formula, space group, case, functional, result
Sr2ZrSnO6, "I4/m, tetragonal", +1.5% biaxial strain in the (001) plane, rigid-ion Morse (force field), volume 14.1 A^3/atom
MgCd3S2Se2, "Cm, monoclinic", -3% biaxial strain in the (001) plane, DFT (r2SCAN), calculated smallest direct gap 1.498 eV